Task: estimate the optB88-vdW//rev-vdW-DF2 result for NHCH2CH2N* dissociation to NCH2CH2N* + H* on the NiAl(110) surface exposing both Al and Ni (remark: not checked against measurements).
Answer: reaction energy with each species adsorbed separately -0.05 eV

Q: What does rev-vdW-DF2//r²SCAN+rVV10 give for the reaction OH* + CF3COOH → O2CCF3* + H2O (surface group's replacement) on hydroxylated monoclinic HfO2(-111), with 2.3 terminal OH and 2.3 bridging OH per nm² (1.31 nm² cell) (remark: not checked against measurements)?
A: The reaction energy with both reactants and products at infinite separation is -0.80 eV, the energy change from the separated reactants to the separated products, at the energetically preferred site found is -1.08 eV, the product-complex energy relative to the separated reactants (products adsorbed, not yet desorbed) is -1.88 eV and the E_des of the gaseous product is 1.09 eV.

Task: estimate the r²SCAN+rVV10//rev-vdW-DF2 result for the HF(a) → F(a) + H(a) dissociation step on the Ni/Si-terminated NiSi(111) facet (remark: not checked against measurements).
Answer: reaction energy with each species adsorbed separately -2.44 eV

Task: estimate the rev-vdW-DF2//r²SCAN+rVV10 result for the etch step *Zr + *OH + HBr(g) → *Zr-Br + H2O(g) (HBr turning OH into H2O) on hydroxylated monoclinic ZrO2(-111), with 4.5 bridging OH per nm² (1.33 nm² cell) (remark: not checked against measurements).
Answer: energy of the separated products relative to the separated reactants -0.66 eV